DFT (PBEsol) gives Ba2CN2O (No. 166) a hole effective mass (harmonic mean over directions) of 1.053 m_e, a Hill shear modulus of 12.50 GPa, a VRH-averaged elastic modulus E of 35.17 GPa, an elastic tensor component C11 of 81.83 GPa and an elastic tensor component C12 of 49.91 GPa.

DFT (r2SCAN) predicts that Ga7As5Sb2 (No. 119) has a hole effective mass (harmonic mean over directions) of 0.085 m_e.

DFT (PBEsol) gives SnB2TiSe6 (No. 148) (remark: doubtful: the gap is so narrow that the bands may be inverted) a hole effective mass (harmonic mean over directions) of 0.315 m_e.

DFT (PBEsol) predicts that InSc2YN4 (No. 47) (remark: doubtful) has a hole effective mass (harmonic mean over directions) of 0.572 m_e.

rSCAN gives Sr3CaS2O2 (P4/mmm) a hole effective mass (harmonic mean over directions) of 0.867 m_e.

HISS predicts that Ag2YLaTe4 (No. 4) has a hole effective mass (harmonic mean over directions) of 0.437 m_e and a mixing energy relative to YAgTe2 and LaAgTe2 in the P212121 structure of 4.113 meV atom⁻¹.

r2SCAN+D3(BJ)-ATM gives Ga4Te3Se3 (P1) a hole effective mass (harmonic mean over directions) of 0.362 m_e.

DFT (r2SCAN) gives ZnSiN2 (No. 160) a hole effective mass (harmonic mean over directions) of 0.681 m_e.

mBEEF gives AlRhBr6 (No. 5) (remark: doubtful) a hole effective mass (harmonic mean over directions) of 2.933 m_e.

AK13 gives PbZrO4 (No. 119) (remark: doubtful) a hole effective mass (harmonic mean over directions) of 1.445 m_e.

DFT (PBEsol) predicts that YCdRbF6 (No. 149) (remark: doubtful) has a hole effective mass (harmonic mean over directions) of 8.206 m_e.

DFT (PBEsol) gives Ga2CuLiSe2S2 (No. 5) a hole effective mass (harmonic mean over directions) of 0.459 m_e, a Hill shear modulus of 26.88 GPa, a VRH-averaged elastic modulus E of 70.22 GPa, a highest phonon frequency at q = 0 for the cell used in the calculation of 433.1 cm^-1, a mixing energy relative to LiCuGa2Se4 and LiCuGa2S4 in the I-42m structure of 1.528 meV atom⁻¹ and a Voigt-Reuss-Hill Poisson ratio ν_VRH of 0.306.

DFT (PBEsol) gives LaPbO2Br (I4mm) a hole effective mass (harmonic mean over directions) of 2.321 m_e, a Hill shear modulus of 21.97 GPa, a VRH-averaged elastic modulus E of 54.40 GPa, an elastic tensor component C11 of 102.6 GPa and an elastic tensor component C12 of 44.45 GPa.

hybrid DFT (HSE06) predicts that In2S2Te (I41md) has a hole effective mass (harmonic mean over directions) of 2.179 m_e.

DFT (r2SCAN) predicts that NaHHfF6 (No. 1) (remark: doubtful) has a hole effective mass (harmonic mean over directions) of 5.650 m_e.

r2SCAN+rVV10 gives SrSiSO6 (No. 149) (remark: doubtful) a hole effective mass (harmonic mean over directions) of 4.626 m_e.

DFT (r2SCAN) gives AuRb4Br3 (No. 65) (remark: doubtful) a hole effective mass (harmonic mean over directions) of 3.542 m_e.

DFT (r2SCAN) gives Hf4Ir4BiSb3 (P-43m) a hole effective mass (harmonic mean over directions) of 0.237 m_e and a mixing energy relative to HfIrSb and HfIrBi in the F-43m structure of 2.271 meV atom⁻¹.

rSCAN gives Zn2MgSe3 (No. 186) a hole effective mass (harmonic mean over directions) of 0.388 m_e.

DFT (PBEsol) predicts that Cd6ZnTe7 (R3m) has a hole effective mass (harmonic mean over directions) of 0.149 m_e, a Hill shear modulus of 14.92 GPa, a VRH-averaged elastic modulus E of 40.04 GPa, an elastic tensor component C11 of 65.06 GPa and an elastic tensor component C12 of 31.61 GPa.

DFT (LDA) gives BaTiP2O8 (P-3m1) (remark: doubtful) a hole effective mass (harmonic mean over directions) of 2.857 m_e.

PBEsol+D3(BJ) gives Ga4Ba2SeS3Te4 (No. 6) a hole effective mass (harmonic mean over directions) of 0.648 m_e.

MS-B86bl gives PtHf2Se6 (No. 148) a hole effective mass (harmonic mean over directions) of 0.337 m_e.

LDA (VWN) gives Sr4H5F3 (No. 215) a hole effective mass (harmonic mean over directions) of 0.996 m_e.

WC gives HfZnO3 (No. 148) (remark: doubtful) a hole effective mass (harmonic mean over directions) of 1.591 m_e.

DFT (r2SCAN) gives RuRb2O2Cl4 (No. 139) (remark: doubtful) a hole effective mass (harmonic mean over directions) of 3.023 m_e.

DFT (r2SCAN) gives LaGe2NbO8 (I-4m2) (remark: doubtful) a hole effective mass (harmonic mean over directions) of 0.859 m_e.

DFT (r2SCAN) predicts that Al2B2AsP3 (No. 6) has a hole effective mass (harmonic mean over directions) of 0.417 m_e, a highest phonon frequency at q = 0 for the cell used in the calculation of 691.2 cm^-1 and a mixing energy relative to AlBP2 and AlBAs2 in the Pmn21 structure of -16.09 meV atom⁻¹.

DFT (LDA) predicts that RbSe3Br (No. 160) (remark: doubtful) has a hole effective mass (harmonic mean over directions) of 2.386 m_e.

DFT (PBEsol) predicts that AgBa2N (No. 160) (remark: doubtful) has a hole effective mass (harmonic mean over directions) of 0.708 m_e.

DFT (r2SCAN) gives Cs3SO4F (No. 215) (remark: doubtful) a hole effective mass (harmonic mean over directions) of 2.944 m_e.

MS0 predicts that Zn3HgSeTe3 (No. 38) has a hole effective mass (harmonic mean over directions) of 0.131 m_e.